Simulation summary

r2SCAN+SOC run on Mo2PtC(10-10) slab [P-3m1], 10.0-Å-thick slab finished: surface energy σ = 2.07 J m-2
r2SCAN run on TiNb3Ga2(100) slab [Cmmm], 10.7-Å-thick slab (remark: doubtful: it includes the strain energy of another functional's geometry) finished: surface energy σ = 2.16 J m-2
optPBE-vdW run on Ti4CuZn(110) slab [P4/mmm], 6.2-Å-thick slab (remark: doubtful: it includes the strain energy of another functional's geometry) finished: surface energy σ = 2.02 J m-2
PET-OMAD-S (machine-learned potential) run on Mg2ZnSi(010) slab [Amm2], 5.8-Å-thick slab finished: surface energy σ = 0.90 J m-2
LDA run on ordered Zr0.5Ti0.5B2(11-20) slab [P6/mmm], 4.6-Å-thick slab (remark: doubtful: it includes the strain energy of another functional's geometry) finished: surface energy σ = 4.09 J m-2
r2SCAN run on MnAg3Se4(100) slab [I-42m], 14.6-Å-thick slab finished: surface energy σ = 0.24 J m-2
HSE06 run on La2PtAl [R3m], (11-20) surface, 13.6 Å film (remark: doubtful: it includes the strain energy of another functional's geometry) finished: surface energy σ = 1.07 J m-2
HSE06 run on Sc2IrPt(110) slab [P4/mmm], 9.1-Å-thick slab (remark: doubtful: it includes the strain energy of another functional's geometry) finished: surface energy σ = 1.57 J m-2
PBEsol run on HfTaNb(11-20) slab [P3m1], 9.4-Å-thick slab finished: surface energy σ = 2.20 J m-2
PBEsol run on Ba3SiI2(010) slab [Fddd], 6.9-Å-thick slab finished: surface energy σ = 0.29 J m-2
HSE06 run on Y2Ta2C3(001) slab [C2/m], 16.3-Å-thick slab (remark: doubtful: it includes the strain energy of another functional's geometry) finished: surface energy σ = 1.94 J m-2
SevenNet-0+D3(BJ) (machine-learned potential) run on ordered Hg0.8Zn0.2S(100) slab [I-4m2], 6.1-Å-thick slab finished: surface energy σ = 0.42 J m-2